Computed values

formula, system, method, remark, "lg(k/s⁻¹) for the reaction starting from the adsorbed state, 250 °C"
a-SiO2 with a surface OH coverage of 4.1 per nm², "reaction O-[C3H9Si]* + Zr(NMe2)4 → O-Zr(NMe2)3* + [C3H9Si]NMe2 (Zr(NMe2)4 = tetrakis(dimethylamido)zirconium) at a full inhibitor layer of (dimethylamino)trimethylsilane (bound by SiMe3(NMe2) + H* → SiC3H9* + C2H7N; 2.8 per nm²), lateral cell area 1.45 nm², under 10 Pa of gas", transition-state theory on rev-vdW-DF2//r²SCAN+rVV10, not checked against measurements; one patch of a glass that a learned potential made; the slab has a lower form; with estimated vibrations, -13.4